Computed values

Task: estimate the DFT-PBEsol result for a neutral Ni vacancy defect in NiCo2Fe3 (space group P4/mmm) (24 atoms/cell).
Answer: largest shift of a host atom 0.097 Å

Task: estimate the DFT-r2SCAN result for a neutral H interstitial defect in zinc blende MgO (32 atoms/cell).
Answer: largest shift of a host atom 0.276 Å

Task: estimate the DFT-PBEsol result for a neutral H interstitial defect in Si3Ge2Sn (space group P3m1) (24 atoms/cell).
Answer: largest shift of a host atom 0.464 Å

Task: estimate the DFT-PBEsol result for a neutral Mo vacancy defect in MoPO5 (space group P4/n) (28 atoms/cell).
Answer: largest shift of a host atom 0.194 Å

Q: What does DFT-PBEsol give for a neutral Ga interstitial in GaInN2 (space group P3m1) (48 atoms/cell)?
A: The largest shift of a host atom is 1.301 Å.

Q: What does DFT-PBE give for a neutral H interstitial defect in tetragonal WSi2 (space group I4/mmm) (biaxial ε_∥ = -2.4% on (001), 27 atoms/cell)?
A: The largest shift of a host atom is 0.149 Å.

Task: estimate the rev-vdW-DF2 result for a neutral H interstitial defect in FeRuCl6 (space group P-31m) (24 atoms/cell).
Answer: largest shift of a host atom 0.335 Å

Task: estimate the DFT-PBE result for a neutral C interstitial defect in Cr23C6-type Co23B6 (29 atoms/cell).
Answer: largest shift of a host atom 0.433 Å

Task: estimate the DFT-r2SCAN result for a neutral S interstitial in Cd5S4Se (space group R3m) (30 atoms/cell).
Answer: largest shift of a host atom 1.432 Å

Q: What does DFT-PBE give for a neutral N interstitial in L12 Ag3Au (space group Pm-3m) (32-atom cell)?
A: The largest shift of a host atom is 0.138 Å.

Q: What does DFT-PBEsol give for a neutral Cd interstitial in Zn2CdMgO4 (space group P3m1) (32 atoms/cell)?
A: The largest shift of a host atom is 1.057 Å.

Task: estimate the DFT-r2SCAN result for a neutral O interstitial in ZrHfGe2O8 (space group I-4) (24 atoms/cell).
Answer: largest shift of a host atom 0.896 Å

Q: What does DFT-r2SCAN give for a neutral Al interstitial in GaAlAg2Te4 (space group I-4) (32 atoms/cell)?
A: The largest shift of a host atom is 2.318 Å.

Task: estimate the DFT-PBEsol result for a neutral B interstitial defect in Al7Cu (space group Pmmm) (32 atoms/cell).
Answer: largest shift of a host atom 0.164 Å

Task: estimate the PBE+D3(BJ) result for a neutral Li interstitial defect in WTaS2Se2 (space group P-6m2) (24 atoms/cell).
Answer: largest shift of a host atom 0.996 Å

Q: What does DFT-PBE give for a neutral N interstitial defect in L12 Au3Pd (32 atoms/cell)?
A: The largest shift of a host atom is 0.183 Å.

Task: estimate the rVV10 result for a neutral Mo interstitial in α-MoCl3 (32 atoms/cell).
Answer: largest shift of a host atom 0.761 Å

Task: estimate the PBE+D3(BJ) result for a neutral O interstitial defect in 2H-WSe2 (24 atoms/cell).
Answer: largest shift of a host atom 0.097 Å

Task: estimate the DFT-PBE result for a neutral As interstitial in Al4PAs2Sb (space group Pm) (32 atoms/cell).
Answer: largest shift of a host atom 0.855 Å

Task: estimate the DFT-PBEsol result for a neutral Al interstitial in AlLiO2 (space group P41212) (32 atoms/cell).
Answer: largest shift of a host atom 2.525 Å

Task: estimate the DFT-PBEsol result for a neutral H interstitial defect in TiGeSi (space group Fdd2) (36 atoms/cell).
Answer: largest shift of a host atom 0.161 Å

Task: estimate the rev-vdW-DF2 result for a neutral lattice vacancy (site 1 of 2) in C (space group R-3m) (36 atoms/cell) (remark: doubtful: the cells may differ in a second way, such as a distortion that only some of them made, so their differences needn't come from the stated change).
Answer: largest shift of a host atom 0.136 Å

Task: estimate the DFT-r2SCAN result for a neutral B interstitial in B20 CoSi (space group P213) (32-atom cell).
Answer: largest shift of a host atom 0.305 Å

Task: estimate the PBE+D3(BJ) result for a neutral Ga interstitial in Ga2TeSe (space group P3m1) (48-atom cell).
Answer: largest shift of a host atom 0.229 Å